Computed values

- tetragonal SrThSb (P4/nmm): r2SCAN+rVV10 ρ 7.14 g/cc, cohesive energy per atom 4.54 eV per atom, density of states at the Fermi level 0.681 per eV per atom
- Cm3NbO7 (C2221): r2SCAN meta-GGA ρ 9.88 g/cc, formation energy with respect to competing phases -11 meV atom⁻¹, cohesive energy per atom 6.84 eV per atom
- rhombohedral Sn$_{2}$TeSe$_{3}$ (R$\bar{3}$m): r2SCAN+rVV10 ρ 5.87 g/cc, formation energy with respect to competing phases 33 meV atom⁻¹, cohesive energy per atom 3.24 eV per atom
- hexagonal AlW$_{6}$N$_{9}$ (P6$_{3}$/mcm): r2SCAN meta-GGA ρ 12.40 g/cc, formation energy with respect to competing phases 77 meV atom⁻¹, cohesive energy per atom 6.50 eV per atom, density of states at the Fermi level 0.15 per eV per atom
- triclinic Ba$_{16}$HgHf$_{3}$O$_{24}$ (P$\bar{1}$): r2SCAN0 ρ 6.88 g/cc, formation energy with respect to competing phases 89 meV atom⁻¹
- triclinic Nb$_{4}$O$_{9}$(O$_{2}$) (P1): r2SCAN meta-GGA ρ 4.96 g/cc, cohesive energy per atom 6.38 eV per atom
- cubic Ni$_{3}$CoO$_{4}$ (Pm$\bar{3}$m): r2SCAN+U ρ 6.68 g/cc, formation energy with respect to competing phases 7 meV atom⁻¹
- cubic ThO (Fm$\bar{3}$m): r2SCAN meta-GGA ρ 12.55 g/cc, cohesive energy per atom 7.20 eV per atom, density of states at the Fermi level 0.391 per eV per atom
- Ba3CaAl8 (Pmma): r2SCAN meta-GGA ρ 3.54 g/cc, formation energy with respect to competing phases 28 meV atom⁻¹, cohesive energy per atom 3.36 eV per atom, density of states at the Fermi level 0.13 per eV per atom
- monoclinic TiV$_{2}$MoO$_{10}$ (P2$_{1}$): r2SCAN+U ρ 3.17 g/cc, formation energy with respect to competing phases 39 meV atom⁻¹
- ZnGeO3 (Pnma): r2SCAN meta-GGA ρ 6.67 g/cc, formation energy with respect to competing phases 100 meV atom⁻¹, cohesive energy per atom 4.45 eV per atom
- orthorhombic LuAsO$_{4}$ (Cmcm): r2SCAN meta-GGA ρ 6.23 g/cc, formation energy with respect to competing phases 97 meV atom⁻¹, cohesive energy per atom 5.58 eV per atom